DFT results

triclinic Gd₃AuO₆ in P1̄, No. 2 was studied in HSE06, where its theoretical bandgap energy equals 3.51 eV.

monoclinic Rb₂KNiBr₆ in P2₁/c, No. 14 was studied in r²SCAN+U+rVV10, where its theoretical bandgap energy equals 0.61 eV.

Within r²SCAN+rVV10, orthorhombic Rb₂BeSe₂ in Ibam, No. 72 is found to have a theoretical bandgap energy of 3.00 eV.

KAgSn2Cl6 in P1 was studied in r²SCAN+rVV10, where its theoretical bandgap energy equals 3.23 eV.

Within HSE06, trigonal BeRe₂O₈ in P3̄m1, No. 164 is found to have a theoretical bandgap energy of 5.17 eV.

orthorhombic C₃H₃AgN₂ in Pbca, No. 61 was studied in HSE06, where its theoretical bandgap energy equals 3.84 eV.

tetragonal KCmS₄ in P4/nbm, No. 125 was studied in HSE06, where its theoretical bandgap energy equals 2.10 eV.

monoclinic PaMoO₅ in C2/c, No. 15 was studied in HSE06, where its theoretical bandgap energy equals 1.32 eV.

Within HSE06, rhombohedral NaAg₂Be₂F₇ in R32, No. 155 is found to have a theoretical bandgap energy of 4.26 eV.

Within HSE06, triclinic RbKFeBr₄ in P1̄, No. 2 is found to have a theoretical bandgap energy of 3.61 eV.

Within HSE06, orthorhombic Ba₃Al₂F₁₂ in Pnnm, No. 58 is found to have a theoretical bandgap energy of 9.22 eV.

Within HSE06, triclinic ordered ReSe₀.₅S₁.₅ in P1̄, No. 2 is found to have a theoretical bandgap energy of 1.62 eV.